Computed values

- Co₂Cu₃Pt₃ [Pm], at the lattice parameters of Co₂Cu₃Ni₃: HSE06 net magnetization 0.57 μ_B/atom
- AtIBr₂ [Cmc2₁], under 4 GPa: PET-MAD-S 1.6+D3(BJ) (machine-learned potential) mean atomic volume 32.0 Å³ per atom
- FeCoPdNi [P2/m], -0.5% (001) biaxial strain: PBEsol length of lattice vector a 4.324 Å, lattice parameter b 2.598 Å, cell length c 4.415 Å, density ρ 9.836 g/cc, mean nearest-neighbour distance 2.522 Å, minimum first-shell coordination distance d_min of Ni 2.522 Å
- Pb₂CdSSe₂ [I4mm], +1.6% (001) biaxial strain: PBEsol mean atomic volume 26.2 Å³ per atom